Calculated properties

* C12O12Ru4S4 (I-43m), at 1.5 GPa: r2SCAN+rVV10 calculated minimum vertical band gap 2.837 eV
* Ca2Al2S2Se3 (P-3m1): rev-vdW-DF2 calculated minimum vertical band gap 1.099 eV
* Cd3Mg3SSe5 (P3m1): M06-SX calculated minimum vertical band gap 2.313 eV, orientationally averaged effective hole mass (harmonic average) 0.471 m_e
* γ-SeO2, -1% biaxial strain in the (001) plane: DFT-r2SCAN calculated minimum vertical band gap 4.332 eV
* Sr2Cu2O5 (Pbam), -3% uniaxial strain along [001], other dimensions held: DFT-HSE06 (remark: doubtful) calculated minimum vertical band gap 0.967 eV
* LiMgAsO4 (I-4): TM calculated minimum vertical band gap 4.413 eV
* HgCd3Zn4Te8 (R3m), +1.2% shear strain between [0001] and [1-100]: DFT-HSE06 calculated minimum vertical band gap 1.360 eV, strain energy per atom 0.253 meV atom⁻¹, τ 0.202 GPa
* BiGaO3 (R-3c): DFT (LDA) calculated minimum vertical band gap 2.465 eV
* Sc2GaF9 (P-3m1), -2.4% uniaxial strain along [0001]: DFT (LDA) calculated minimum vertical band gap 6.345 eV
* Pb2SO (Pmma), on the lattice of Ba2SO: DFT-HSE06 (remark: doubtful: the gap is so narrow that the bands may be crossed or inverted) calculated minimum vertical band gap 0.521 eV
* Rb2KNb3O9 (P3m1), at 3 GPa: revPBE0 calculated minimum vertical band gap 4.883 eV, median energy of optical transitions 9.739 eV
* LiVRuSi (F-43m), on the lattice of LiTaRuSi: DFT (LDA) (remark: doubtful: the gap is so narrow that the bands may be crossed or inverted) calculated minimum vertical band gap 0.817 eV